Computed values

Calculations on a (100) slab of orthorhombic BiCu2SbSe4 in #31 with r²SCAN+D4 yield a surface energy of 0.44 J/m².
With r²SCAN+U, we obtain for LiMoO2 in Fd-3m a formation energy of -2.05 eV per atom.
With DFT-r2SCAN, we obtain for CeLuSb2 in R-3m a volume of 31.0 Å³ per atom.
With DFT-r2SCAN, we obtain for the (10-10) surface of W3OsC2 in P-6m2 a surface energy of 3.39 J/m².